First-principles data

Sc₅SbTe₅ (2 0 1̄) surface (space group C2/m)
functional: r²SCAN
surface energy: 0.5 J m⁻²

ZrHf₃N₄ (101̄2) surface (space group P6₃/mmc)
functional: PBEsol
surface energy: 2.2 J m⁻²